Task: estimate the HISS result for a (10-10) slab of rubidium lithium chromium iodide (Rb<sub>2</sub>LiCrI<sub>6</sub>) (P-3m1) (6.8 Å thick film).
Answer: electron affinity 3.8 eV

Q: What does DFT-PBEsol give for Ga<sub>In</sub> in scandium indium telluride (Sc<sub>10</sub>In<sub>3</sub>Te<sub>3</sub>) (P-62m) (on 1 of 6 sublattice sites)?
A: The substitution energy is -0.4 eV.